Computed values

* KGdCuO3 (space group C2/m): r2SCAN meta-GGA calculated VBM–CBM gap 1.2 eV
* monoclinic Y4PtSeS2 (space group P2/m): r2SCAN meta-GGA nearest-neighbour Y–S distance 2.78 Å, nearest-neighbour Y–Pt distance 2.79 Å, nearest-neighbour Y–Se distance 2.89 Å
* monoclinic Li3Y2AcS6 (space group C2/m): r2SCAN meta-GGA calculated direct gap Eg^dir 3.00 eV, calculated band gap in the presence of spin-orbit coupling 2.54 eV
* trigonal AcRuTlH6 (space group P3m1): r2SCAN meta-GGA ⟨V_Bader⟩(Ac) 23.4 Å³, ⟨V_Bader⟩(Ru) 16.6 Å³, ⟨V_Bader⟩(Tl) 24.0 Å³, ⟨V_Bader⟩(H) 6.8 Å³
* orthorhombic Ni2Ir (space group Immm): r2SCAN meta-GGA bare Drude plasma energy 5.49 eV, minimum unscreened plasma energy over polarizations 4.59 eV, plasmonic quality factor −ε1/ε2 at 633 nm 0.51, solar absorptance αs (opaque) 28 %, light transmittance τv of a 10 nm layer 14 %, average imaginary part of the interband relative permittivity (800–2500 nm) 70
* Rh2ZrSb (space group P63/mmc): r2SCAN meta-GGA maximum ρλ over the transport axes 37.8 ×10⁻¹⁶ Ω m²
* orthorhombic Fe3AuO (space group Cmcm): r2SCAN meta-GGA number of electrons in occupied 3d states per Fe atom 6.5, iron 3d band centre (filled states only, Fermi level at zero) -3.17 eV, number of electrons in occupied 5d states per Au atom 9.6, gold 5d band centre (filled states only, Fermi level at zero) -5.37 eV, number of electrons in occupied 2p states per O atom 5.1, oxygen 2p band centre (filled states only, Fermi level at zero) -6.32 eV
* monoclinic AgAs2 (space group P21/c): r2SCAN meta-GGA E_form 0.0 eV/atom
* monoclinic NaTl2PuCl6 (space group P21/c): r²SCAN+rVV10 E_form -1.9 eV/atom
* tetragonal Ba2SrMg3 (space group P4/mmm): r2SCAN meta-GGA σ_abs/V for a small spherical nanoparticle in water at λ = 400–700 nm 30 μm²/μm³, σ_abs/V for a small spherical nanoparticle in water at λ = 700–1350 nm 11 μm²/μm³
* monoclinic CuIn2F8 (space group C2/m): r²SCAN+U E_form -2.5 eV/atom
* orthorhombic Rb4BaSi3O9 (space group Ama2): HSE06 hybrid DFT calculated VBM–CBM gap 5.9 eV
* tetragonal LaPdCuGe2 (space group P4/nmm): r2SCAN meta-GGA interband imaginary permittivity ε″ at 3 eV 12, interband imaginary permittivity ε″ at 5 eV 7.3
* monoclinic La5Ti4O15 (space group P21/c): r²SCAN+U calculated derivative of the smallest direct gap with respect to ln V 0.58 eV, volume scaling exponent of the magnetic moment 0.40, K 159 GPa
* LaSc2MgPd4 (space group R-3m): r2SCAN meta-GGA Sc quadrupolar coupling magnitude 18.1 MHz, highest nuclear quadrupole resonance frequency of scandium 3.89 MHz, magnesium electric field gradient (Vzz) -0.29 ×10²¹ V/m², magnesium electric field gradient (EFG) asymmetry parameter 0.00, Mg quadrupolar coupling magnitude 1.40 MHz, highest nuclear quadrupole resonance frequency of magnesium 0.420 MHz
* Rh3IrPt2 (space group P4/mmm): r2SCAN meta-GGA N(EF) with SOC 1.21 per eV per atom, E_coh (SOC) 5.45 eV/atom
* cubic Y3CBi (space group Pm-3m): r2SCAN meta-GGA intraband plasma frequency 4.52 eV, RMS Fermi velocity 5.62 ×10⁵ m/s, product of resistivity and mean free path 13.8 ×10⁻¹⁶ Ω m²
* monoclinic AuNbS3 (space group P21/m): r²SCAN+rVV10 hole DOS effective mass 0.90 m₀, effective density of states for holes at T = 300 K 2.1e+19 per cm³, E(VB) − E(VB−1) 0.58 eV
* Yb2AmNbO6 (space group Pc): r2SCAN meta-GGA average QTAIM charge of Yb 1.86 e, average QTAIM charge of Am 1.72 e, average QTAIM charge of Nb 2.75 e, average QTAIM charge of O -1.36 e
* tetragonal Fe6GeSi (space group P4/mmm): r2SCAN meta-GGA interband imaginary permittivity ε″ at 3 eV 14, interband imaginary permittivity ε″ at 5 eV 6.8
* monoclinic Cs2PbSe2S (space group C2/m): r²SCAN+rVV10 V/N 39 Å3/atom
* monoclinic MgIrO4 (space group P21/c): r2SCAN meta-GGA maximum sphere-projected spin moment 0.76 μB, energy by which the best altermagnetic configuration is favored over the best non-altermagnetic one -6.1 meV per magnetic atom
* C32H24N6O2 (space group P-1): r²SCAN with spin–orbit coupling hole-band spin splitting 0.00 meV, linear-in-k valence-band spin-splitting parameter 0.00 eV Å, spin-splitting energy ΔE (CB) 0.00 meV, coefficient α of the linear-in-k spin splitting in the conduction band 0.00 eV Å
* monoclinic RbKMnBr4 (space group P21/m): r²SCAN+U+rVV10 average QTAIM charge of Rb 0.86 e, average QTAIM charge of K 0.85 e, average QTAIM charge of Mn 1.27 e, average QTAIM charge of Br -0.75 e
* monoclinic K3Ce2ThS6 (space group C2/m): r²SCAN+rVV10 N(EF) with SOC 0.55 per eV per atom
* MgAuZn (space group I4mm): r2SCAN meta-GGA interband imaginary permittivity ε″ at 3 eV 15, interband imaginary permittivity ε″ at 5 eV 3.5
* cubic GdNiSb (space group F-43m): r2SCAN meta-GGA shear modulus 57.0 GPa, Young's modulus of elasticity 143 GPa, Poisson's ratio ν 0.25, ρ 8.66 g/cm^3, K 95.2 GPa, universal anisotropic index 0.39
* orthorhombic La2NiRh2 (space group Cmce): r2SCAN meta-GGA number of electrons in occupied 5d states per La atom 2.2, lanthanum 5d band centre (filled states only, Fermi level at zero) -2.50 eV, number of electrons in occupied 4f states per La atom 0.2, lanthanum 4f band centre (filled states only, Fermi level at zero) -2.00 eV, number of electrons in occupied 3d states per Ni atom 8.8, nickel 3d band centre (filled states only, Fermi level at zero) -1.41 eV
* orthorhombic YPd2Ga (space group Pnma): r2SCAN meta-GGA Y-4d N(EF) per eV per Y atom 0.79, Pd-4d N(EF) per eV per Pd atom 0.22, Ga-4s N(EF) per eV per Ga atom 0.067, Ga-4p N(EF) per eV per Ga atom 0.66
* monoclinic La5Ni2Ge5 (space group C2/m): r2SCAN meta-GGA ⟨V_Bader⟩(La) 23.3 Å³, ⟨V_Bader⟩(Ni) 17.4 Å³, ⟨V_Bader⟩(Ge) 27.7 Å³
* Y2CdGe2 (space group P4/mbm): r2SCAN meta-GGA maximum ρλ over the transport axes 40.2 ×10⁻¹⁶ Ω m²
* trigonal LiAgPdF6 (space group P-31c): r²SCAN shifted to the HSE06 gap calculated energy difference ΔE (absorption onset minus band gap) 0.03 eV, direct-transition absorption onset at α = 10 × 10⁴ cm⁻¹ 2.27 eV, direct optical absorption coefficient α at λ = 589 nm 0.00 per μm, ideal solar cell efficiency η (thickness L = 0.5 μm, direct absorption) 18.4 %